formula	system	theory	remark	result
dangling bond on an O atom bonded to two Al, near the interface between amorphous Al2O3 and 1L MoS2	1.2 Å into the amorphous Al2O3 from interface 1	HISS	one site in one model; the defect moves or rebonds away from this site; includes a wider rearrangement of the stack; not converged with the cell's size; its depth differs with its charge; the same calculation in HSE06 missed its lab check	ε(+1/-1) − E_VBM (monolayer MoS2) 0.83 eV
Cl on S's site near the interface of amorphous HfO2 on monolayer MoS2	1.3 Å into the monolayer MoS2 from interface 1	TASK	one site in one model; one charge is only metastable; includes a wider rearrangement of the stack; the same calculation in HSE06 missed its lab check	ε(0/-1) − E_VBM (monolayer MoS2) 1.90 eV
singly coordinated O bonded to one Si near the a-SiO2/monolayer MoS2 interface	0.5 Å into the amorphous SiO2 from interface 1	r2SCAN+rVV10	one site in one model; includes a wider rearrangement of the stack; not converged with the cell's size; the same calculation in HSE06 missed its lab check	ε(+1/-1) − E_VBM (monolayer MoS2) 0.68 eV